Simulation summary

| crystal | functional | remark | result |
|---|---|---|---|
| cadmium oxide (100) covered by HfIr3 (110) | r²SCAN+rVV10 | - | shortest distance across 2.04 Å; interface dipole 0.43 eV |
| zinc gallate (110)/silver selenate (011) | r²SCAN+rVV10 with HSE06 band edges | - | valence offset (film less substrate) -0.46 eV; conduction offset (film less substrate) 1.93 eV |
| I-42m Cu2CdGeTe4(110) on Fm-3m SrCl2(110) | r²SCAN+rVV10 with HSE06 band edges | - | valence offset (film less substrate) 3.20 eV; conduction offset (film less substrate) -2.92 eV |
| Pm-3m Ti3InN(110) on Fddd RuAl2(001) | r²SCAN+rVV10 with HSE06 band edges | this method failed a lab check: a barrier's change between two metals on one substrate | electron barrier 0.84 eV; hole barrier -0.25 eV |